Formula	Functional	Remark	Result
MgSiAs2(001) covered by PbS(100)	r²SCAN+rVV10	-	work of separation per unit area 0.684 J m⁻²; minimum atom–atom distance between film and substrate 2.31 Å; interface dipole Δ -1.49 eV
SnO2(100) covered by BaO(100)	r²SCAN+rVV10	-	work of separation per unit area 0.645 J m⁻²; minimum atom–atom distance between film and substrate 2.86 Å; interface dipole Δ -2.53 eV
InAs(100) covered by CoCr2O4(100), lattice match 2	r²SCAN+rVV10	-	work of separation per unit area 1.64 J m⁻²; minimum atom–atom distance between film and substrate 2.14 Å; interface dipole Δ 1.12 eV
WP2(010) covered by Li(100)	r²SCAN+rVV10	-	work of separation per unit area 1.99 J m⁻²; minimum atom–atom distance between film and substrate 2.25 Å; contact potential difference V_CPD -1.99 eV
cubic CsPbBr3(100) covered by PbS(100)	r²SCAN+rVV10	-	work of separation per unit area 0.503 J m⁻²; minimum atom–atom distance between film and substrate 2.95 Å; interface dipole Δ -0.456 eV
Cu3Al(100) covered by α-W(110)	r²SCAN+rVV10	-	work of separation per unit area 4.14 J m⁻²; minimum atom–atom distance between film and substrate 2.49 Å; contact potential difference V_CPD 0.141 eV
SrO(100) covered by KPrO2(10-14)	r²SCAN+rVV10	-	work of separation per unit area 1.43 J m⁻²; minimum atom–atom distance between film and substrate 2.47 Å; interface dipole Δ -0.0477 eV
YCu5(10-10) covered by Na(111), lattice match 4	r²SCAN+rVV10	-	work of separation per unit area 1.36 J m⁻²; minimum atom–atom distance between film and substrate 2.71 Å; contact potential difference V_CPD -1.70 eV
Cu3Au(111)/TeO2(101)	r²SCAN+rVV10	this method failed a lab check: a work of adhesion's change between two substrates	interface separation energy 0.760 J m⁻²; W_adh (upper limit 2 × metal surface energy) 0.761 J m⁻²; equilibrium wetting angle θeq 122 deg
CaZrO3(010) covered by NbPd3(001)	r²SCAN+rVV10	this method failed a lab check: work of separation	work of separation per unit area 2.73 J m⁻²
ZnO(10-10) covered by SrZn2As2(10-11)	r²SCAN+rVV10	-	work of separation per unit area 1.10 J m⁻²; minimum atom–atom distance between film and substrate 2.01 Å; interface dipole Δ -0.779 eV
RbLaO2(10-14) covered by hexagonal Si3N4(10-10), lattice match 2	r²SCAN+rVV10	-	work of separation per unit area 2.71 J m⁻²; minimum atom–atom distance between film and substrate 1.64 Å; interface dipole Δ 3.31 eV
HfB12(100) covered by ScS(100)	r²SCAN+rVV10	-	work of separation per unit area 2.33 J m⁻²; minimum atom–atom distance between film and substrate 2.05 Å; contact potential difference V_CPD -2.00 eV
Fm-3m Ag(111) on P63/mcm Y5Si3(10-10), fit 4	r²SCAN+rVV10	-	work of separation per unit area 2.27 J m⁻²; minimum atom–atom distance between film and substrate 2.50 Å; contact potential difference V_CPD 0.163 eV
CaO2(001) covered by Se(10-10)	r²SCAN+rVV10	-	work of separation per unit area 0.314 J m⁻²; minimum atom–atom distance between film and substrate 2.87 Å; interface dipole Δ 0.298 eV
Fm-3m Pt(110) on P63/m Si3N4(10-10), fit 2	r²SCAN+rVV10	this method failed a lab check: work of separation	work of separation per unit area 3.08 J m⁻²